Computed values

Q: What does CCSD(T)//ωB97X-D3(BJ) give for e + ZnFCl → Cl + ZnF+ + 2e (dissociative ionization, gas phase) (remark: not checked against measurements)?
A: The thermodynamic threshold energy at 0 K is 13.78 eV.

Task: estimate the PBE0-D3(BJ)//ωB97X-D3(BJ) result for the gas-phase dissociative electron attachment e⁻ + TiCp2Cl → TiCpCl⁻ + Cp (remark: not checked against measurements; a ground state's spin is unsure).
Answer: thermodynamic threshold energy at 0 K 2.94 eV

Q: What does PBE0-D3(BJ)//ωB97X-D3(BJ) give for the dissociative (e,2e) reaction of gas-phase In(O)H leading to neutral InO and the H⁺ ion (remark: not checked against measurements)?
A: The thermodynamic threshold energy at 0 K is 15.95 eV.

Task: estimate the PBE0-D3(BJ)//ωB97X-D3(BJ) result for the electron-impact fragmentation of ReOBr gas into the cation ReBr⁺ and the atomic anion O⁻ (remark: not checked against measurements; includes a large, rough spin-orbit shift).
Answer: thermodynamic threshold energy at 0 K 12.77 eV

Task: estimate the r²SCAN-D4//ωB97X-D3(BJ) result for the gas-phase dissociative electron attachment e⁻ + Ge(OMe) → Ge⁻ + OCH3 (remark: not checked against measurements).
Answer: thermodynamic threshold energy at 0 K 2.16 eV

Task: estimate the PBE0-D3(BJ)//ωB97X-D3(BJ) result for gas-phase negative ion formation via e⁻ + PH2Br → PH2⁻ + Br (remark: not checked against measurements).
Answer: thermodynamic threshold energy at 0 K 1.60 eV

Task: estimate the PBE0-D3(BJ)//ωB97X-D3(BJ) result for the gas-phase dissociative ionization e⁻ + SnH2Et → SnH2⁺ (as loosely held pieces) + C2H5 + 2 e⁻ (remark: not checked against measurements).
Answer: thermodynamic threshold energy at 0 K 9.31 eV

Task: estimate the CCSD(T)//ωB97X-D3(BJ) result for gas-phase dissociative attachment (e + ReO(OH) → OH + ReO⁻) (remark: not checked against measurements; some of this molecule's thresholds have a large triples correction).
Answer: thermodynamic threshold energy at 0 K 3.40 eV

Task: estimate the B2GP-PLYP-D3(BJ)//ωB97X-D3(BJ) result for the gas-phase ion-pair formation e⁻ + Ru(cod) → Ru⁻ + cod⁺ + e⁻ (cod: 1,5-cyclooctadiene) (remark: not checked against measurements; an atom's spin-orbit lowering may be too small).
Answer: thermodynamic threshold energy at 0 K 11.09 eV

Task: estimate the r²SCAN-D4//ωB97X-D3(BJ) result for the dissociative (e,2e) reaction of gas-phase MoCl6 leading to neutral MoCl5 and the Cl⁺ ion (remark: not checked against measurements).
Answer: thermodynamic threshold energy at 0 K 14.73 eV

Task: estimate the PBE0-D3(BJ)//ωB97X-D3(BJ) result for neutral loss of NH2 on electron ionization of gaseous TiF3(NH2) (products: TiF3⁺ + NH2 + 2 e⁻) (remark: not checked against measurements).
Answer: thermodynamic threshold energy at 0 K 12.82 eV

Q: What does ωB97M-V//ωB97X-D3(BJ) give for the gas-phase ion-pair formation e⁻ + Ru(allyl)2(cod) → Ru(allyl)(cod)⁺ + allyl⁻ + e⁻ (cod: 1,5-cyclooctadiene) (remark: not checked against measurements)?
A: The thermodynamic threshold energy at 0 K is 8.18 eV.

Task: estimate the PBE0-D3(BJ)//ωB97X-D3(BJ) result for the gas-phase dissociative ionization e⁻ + HfCp(NMe2) → Hf(NMe2) + Cp⁺ + 2 e⁻ (remark: not checked against measurements).
Answer: thermodynamic threshold energy at 0 K 12.40 eV

Q: What does ωB97M-V//ωB97X-D3(BJ) give for the gas-phase dissociative electron attachment e⁻ + CoCl2(NMe3) → CoCl(NMe3)⁻ + Cl (remark: not checked against measurements)?
A: The thermodynamic threshold energy at 0 K is 4.07 eV.

Task: estimate the CCSD(T)//ωB97X-D3(BJ) result for the gas-phase dissociative electron attachment e⁻ + GaH(NMe2) → Ga(NMe2) + H⁻ (remark: not checked against measurements).
Answer: thermodynamic threshold energy at 0 K 0.58 eV

Q: What does ωB97M-V//ωB97X-D3(BJ) give for the gas-phase dissociative electron attachment e⁻ + Nb(NMe2)5 → Nb(NMe2)4⁻ + NMe2 (remark: not checked against measurements; a ground state's spin is unsure)?
A: The thermodynamic threshold energy at 0 K is 2.32 eV.

Task: estimate the B2GP-PLYP-D3(BJ)//ωB97X-D3(BJ) result for the gas-phase dissociative electron attachment e⁻ + SnMe3Br → SnMe2Br + CH3⁻ (remark: not checked against measurements).
Answer: thermodynamic threshold energy at 0 K 2.90 eV

Task: estimate the ωB97M-V//ωB97X-D3(BJ) result for the gas-phase dissociative ionization e⁻ + Sb(NMe2)3 → Sb(NMe2)2⁺ + NMe2 + 2 e⁻ (remark: not checked against measurements).
Answer: thermodynamic threshold energy at 0 K 8.39 eV

Task: estimate the B2GP-PLYP-D3(BJ)//ωB97X-D3(BJ) result for the gas-phase dissociative electron attachment e⁻ + SbOBr → SbO + Br⁻ (remark: not checked against measurements).
Answer: thermodynamic threshold energy at 0 K -0.41 eV

Task: estimate the r²SCAN-D4//ωB97X-D3(BJ) result for the gas-phase dissociative electron attachment e⁻ + HfCp2 → HfCp + Cp⁻ (remark: not checked against measurements; a ground state's spin is unsure).
Answer: thermodynamic threshold energy at 0 K 2.96 eV

Task: estimate the ωB97M-V//ωB97X-D3(BJ) result for e + WOCl3 → Cl + WOCl2+ + 2e (dissociative ionization, gas phase) (remark: not checked against measurements).
Answer: thermodynamic threshold energy at 0 K 12.53 eV

Q: What does PBE0-D3(BJ)//ωB97X-D3(BJ) give for the dissociative (e,2e) reaction of gas-phase FeCl2(CO) leading to neutral FeCl(CO) and the Cl⁺ ion (remark: not checked against measurements)?
A: The thermodynamic threshold energy at 0 K is 16.49 eV.

Q: What does r²SCAN-D4//ωB97X-D3(BJ) give for the gas-phase ion-pair formation e⁻ + TiCl3(NHtBu) → TiCl3⁻ + NHtBu⁺ (rearranged) + e⁻ (remark: not checked against measurements)?
A: The thermodynamic threshold energy at 0 K is 6.63 eV.

Q: What does r²SCAN-D4//ωB97X-D3(BJ) give for the gas-phase dissociative electron attachment e⁻ + HfPh(OMe)3 → Hf(OMe)3⁻ + Ph (remark: not checked against measurements)?
A: The thermodynamic threshold energy at 0 K is 3.34 eV.